Relaxed structures from a DFT study of the gas-phase addition Mo((CH3)3CN)2(N(CH3)2)2 + SiH4 → MoH(SiH3NC(CH3)3)((CH3)3CN)(N(CH3)2)2

They can include metastable forms and fragments. Learned potentials proposed many of the starting structures.

A free molecule (12 C, 34 H, 1 Mo, 4 N and 1 Si atoms, singlet), relaxed in ωB97X-D3(BJ):
52
pbc="F F F"
Mo 0.284 -0.264 -0.758
C 2.09 1.671 2.007
H 2.627 2.462 2.553
H 1.081 1.579 2.433
H 2.62 0.721 2.163
C 2.024 2.017 0.514
C 1.29 3.348 0.304
H 1.815 4.157 0.837
H 1.254 3.609 -0.764
H 0.261 3.29 0.686
C 3.436 2.08 -0.083
H 3.948 1.114 0.043
H 4.03 2.861 0.417
H 3.389 2.306 -1.159
N 1.3 0.981 -0.198
C -3.47 -0.431 0.13
H -4.325 0.089 0.593
H -3.283 0.024 -0.854
H -3.737 -1.487 -0.015
C -2.217 -0.307 1.011
C -1.865 1.18 1.157
H -1.685 1.646 0.175
H -0.963 1.304 1.773
H -2.691 1.724 1.641
C -2.48 -0.886 2.409
H -1.576 -0.794 3.032
H -3.303 -0.349 2.908
H -2.751 -1.95 2.345
N -1.088 -1.027 0.393
Si -0.905 -2.788 0.272
H -0.333 -3.659 1.353
H -2.367 -3.155 0.483
H -0.787 -3.346 -1.121
C -0.498 1.716 -2.939
H -1.47 2.204 -3.138
H 0.12 2.391 -2.337
H 0.002 1.549 -3.911
N -0.704 0.462 -2.238
C -1.518 -0.478 -2.999
H -1.658 -1.415 -2.439
H -1.04 -0.722 -3.965
H -2.515 -0.048 -3.2
C 1.871 -3.005 -0.807
H 2.884 -2.598 -0.976
H 1.397 -3.18 -1.781
H 1.967 -3.982 -0.296
N 1.055 -2.107 -0.002
C 1.679 -1.93 1.311
H 2.663 -1.438 1.224
H 1.821 -2.91 1.8
H 1.034 -1.319 1.958
H 1.288 -0.905 -1.943
